DFT results

LDA on r²SCAN+rVV10 geometries run on polar Pca2_1 Hf₀.₅Zr₀.₅O₂(001) slab between the (110) faces of two tungsten electrodes shorted together, 8 cation layers, ordered alloy, bcc W lattice-matched to the film, abrupt monodomain, P measured from cubic fluorite, top interface fully Ta-substituted in its outermost cation plane plus an extra 1/2 O per outermost cation, polarization directed away from the top interface (remark: not checked against measurements) finished: out-of-plane electric field in the film (negative if it opposes the polarization) = -0.2 MV/cm
r²SCAN+rVV10 run on tetragonal (P4mm) PbTiO₃(001) sandwiched between short-circuited Fe(001) electrodes, tFE = 17 cation layers, PbO-terminated, BCC Fe strained to the ferroelectric's lattice, sharp interfaces, single domain (remark: not checked against measurements; carriers spilled into the film in r2SCAN+rVV10, so barriers and fields reflect a pinned band edge, not the interface) finished: out-of-plane electric field in the film (negative if it opposes the polarization) = -1.9 MV/cm
PBEsol on r²SCAN+rVV10 geometries run on shorted SrRuO₃(001)/PbTiO₃(001)/SrRuO₃(001) MFM stack (tetragonal P4mm ferroelectric, RuO₂ electrode termination), PbO-terminated, 17 cation planes, SrRuO₃ cubic perovskite electrodes strained to the film, abrupt single domain, full Ca substitution in the top terminal plane, P toward the bottom interface (remark: not checked against measurements; sensitive to spin; a band edge is near the Fermi level in r2SCAN+rVV10, so carriers may spill into the film) finished: out-of-plane electric field in the film (negative if it opposes the polarization) = -3.9 MV/cm
LDA on r²SCAN+rVV10 geometries run on a shorted capacitor of wurtzite Zn0.67Mg0.33O (0001) between W-ended WN(0001) electrodes, 8 cation planes thick, ordered alloy with zigzag chains of the rarer cation, NiAs-type WN strained to fit the film, single domain (remark: not checked against measurements; an interface reacted; carriers spilled into the film in r2SCAN+rVV10, so barriers and fields reflect a pinned band edge, not the interface) finished: out-of-plane electric field in the film (negative if it opposes the polarization) = -0.8 MV/cm
PBEsol on r²SCAN+rVV10 geometries run on FE Hf₀.₅Zr₀.₅O₂(111) (Pca2_1) between (111)-oriented platinum plates with no voltage across them, 6 cation planes thick, ordered alloy, fcc Pt strained to fit the film, abrupt single-domain model, polarization counted from cubic fluorite, with 1/2 O added for each outermost cation at its top interface, polarized toward the top interface (remark: not checked against measurements; an electrode reconstructed; the film became distorted at an interface) finished: out-of-plane electric field in the film (negative if it opposes the polarization) = 5.8 MV/cm
LDA on r²SCAN+rVV10 geometries run on a shorted capacitor of tetragonal (P4mm) PbTiO3 (001) between Au(001) electrodes, 17 cation planes thick, ending in TiO2, fcc Au strained to fit the film, abrupt single-domain model (remark: not checked against measurements; the electrode is strained by up to 5.7%; sensitive to the k-mesh; a band edge is near the Fermi level in r2SCAN+rVV10, so carriers may spill into the film) finished: out-of-plane electric field in the film (negative if it opposes the polarization) = -2.5 MV/cm
r²SCAN+rVV10 run on Pca2_1 Hf₀.₅Zr₀.₅O₂(001) ferroelectric capacitor with Si-terminated CoSi₂(001) electrodes under short-circuit boundary conditions, 8 cation planes thick, ordered alloy, fluorite-type CoSi2 strained to fit the film, abrupt single-domain model, polarization counted from cubic fluorite, with 1/2 H added for each outermost cation at its top interface, polarized away from the top interface (remark: not checked against measurements; the electrode is strained by up to 5.1%) finished: out-of-plane electric field in the film (negative if it opposes the polarization) = 0.8 MV/cm
LDA on r²SCAN+rVV10 geometries run on a shorted capacitor of wurtzite Al0.67Sc0.33N (0001) on Mo(110) and under W(110), 8 cation planes thick, ordered alloy with zigzag chains of the rarer cation, bcc Mo and bcc W strained to fit the film, abrupt single-domain model, polarized away from the top interface (remark: not checked against measurements) finished: out-of-plane electric field in the film (negative if it opposes the polarization) = 2.3 MV/cm
PBEsol on r²SCAN+rVV10 geometries run on (100)-oriented t-HfO₂ (P42/nmc) between two ruthenium (0001) electrodes shorted together, 8 cation planes thick, clamped to the polar phase's lattice, pseudocubic indices, fourfold axis in the plane along the polar phase's long axis, hcp Ru strained to fit the film, abrupt single-domain model (remark: not checked against measurements; the electrode is strained by up to 6.4%; the film's middle turned polar) finished: out-of-plane electric field in the film (magnitude) = 2.2 MV/cm
LDA on r²SCAN+rVV10 geometries run on a shorted capacitor of tetragonal (P4mm) BaTiO3 (001) between Al(001) electrodes, 16 cation planes thick, ending in TiO2 below and BaO above, fcc Al strained to fit the film, started as one domain, polarized away from the top interface (remark: not checked against measurements; an electrode reconstructed; carriers spilled into the film in r2SCAN+rVV10, so barriers and fields reflect a pinned band edge, not the interface) finished: out-of-plane electric field in the film (negative if it opposes the polarization) = 1.0 MV/cm
RPBE on r²SCAN+rVV10 geometries run on polar Pca2_1 ZrO₂(111) slab between the (0001) faces of two ruthenium electrodes shorted together, 6 cation planes thick, hcp Ru strained to fit the film, abrupt single-domain model, polarization counted from cubic fluorite, with 1/2 O added and 1/2 H added for each outermost cation at its top interface, polarized away from the top interface (remark: not checked against measurements) finished: out-of-plane electric field in the film (negative if it opposes the polarization) = -0.3 MV/cm
RPBE on r²SCAN+rVV10 geometries run on tetragonal (P4mm) KNbO₃(001) sandwiched between short-circuited Fe(001) electrodes, tFE = 17 cation layers, KO-terminated, BCC Fe strained to the ferroelectric's lattice, sharp interfaces, single domain (remark: not checked against measurements; sensitive to the k-mesh; carriers spilled into the film in r2SCAN+rVV10, so barriers and fields reflect a pinned band edge, not the interface) finished: out-of-plane electric field in the film (negative if it opposes the polarization) = -2.4 MV/cm